TM run on zircon lutetium orthovanadate, point defect Er_{Lu}, substituted fraction x = 1/6 finished: net μ_spin per cell = 3 μ_B, maximum local spin moment = 2.913 μ_B